Calculated properties

Within r²SCAN+rVV10, ReTaS2I2 (Imm2) is found to have a V/N of 23.5 Å³ per atom.
Within r²SCAN+U, SnCoLi2O4 (P2/c) is found to have a V/N of 9.9 Å³ per atom.
Within r²SCAN+D4, CN4S3 (P1) is found to have a V/N of 17.8 Å³ per atom.
Within DFT (r2SCAN), Pd3Pt3In2Ge (P-62m) is found to have a V/N of 16.1 Å³ per atom.
Within DFT (r2SCAN), Au3Cs3Sb2 (Cccm) is found to have a V/N of 40.6 Å³ per atom.
MnZnO2 (P-4m2) was studied in r²SCAN+U, where its V/N equals 12.5 Å³ per atom.
lithium pertechnetate (Cmcm) was studied in DFT (r2SCAN), where its V/N equals 13.1 Å³ per atom.
Within DFT (r2SCAN), K3TaTe4 (I-43m) is found to have a V/N of 39.5 Å³ per atom.
Within DFT (r2SCAN), ZnIrHfLu (P4/nmm) is found to have a V/N of 18.8 Å³ per atom.
Within r²SCAN+rVV10, Ni2Ga2S5 (P-3m1) is found to have a V/N of 18.1 Å³ per atom.
Within optB86b-vdW, TaSBr (R3m) is found to have a V/N of 22.0 Å³ per atom.
Within r²SCAN+rVV10, Be6Li2K3F17 (R3) is found to have a V/N of 11.8 Å³ per atom.